Calculated properties

Formula & System & Functional & Remark & Result \\
\hline
2×1 Si(001) surface (clean except at the reaction site) & band of the Ge-H stretch of GeH bonded to three Si (one mode per cell) at the reacting site before the step Cl* + H* → HCl(g) (at the two atoms of one dimer (Si-Cl and Ge-H)), in-plane cell area of 2.4 nm² & rev-vdW-DF2 & not checked against measurements & integrated IR absorption intensity per cell, polarised along the surface normal 16 km/mol \\
NH₂/NH-terminated β-Si₃N₄(0001) (6.0 NH₂ nm⁻², 6.0 NH nm⁻²) & band of the scissor of NH2 bonded to Si (3 modes per cell) at the reacting site after the step N-H* + Hf(MeCp)2Me(OMe) → N-Hf(MeCp)2(OMe)* + CH4, in-plane cell area of 1.5 nm² & PBEsol & not checked against measurements; the product may have lower forms & integrated IR absorption intensity per cell, polarised along the surface normal 67 km/mol \\
amorphous SiO2 with 4.1 OH per nm² & band of the antisymmetric deformation of CH3 bonded to Si (6 modes per cell) at the reacting site after the step O-H* + SiMe3Cl → O-SiMe3* + HCl, 1.5 nm² cell & PBEsol & not checked against measurements; one small patch, and a learned potential made the glass; the product may have lower forms; rough, from few k-points & absolute IR intensity A per cell (E ∥ surface, both directions summed) 25 km/mol \\